Computed values

CaLa2GeCl4 (space group R-3m) by r2SCAN+rVV10 with independent particles and G0W0's gap, at 1064 nm -> refractive-index anisotropy Δn at 1064 nm (when below the direct energy gap) 0.612, real part of the refractive index at 1064 nm (provided the direct gap exceeds the photon energy) 3.02
Nb3TeBr7 (space group P3m1) by r2SCAN+rVV10 with independent particles and G0W0's gap, at 1064 nm -> refractive-index anisotropy Δn at 1064 nm (when below the direct energy gap) 0.325, real part of the refractive index at 1064 nm (provided the direct gap exceeds the photon energy) 2.83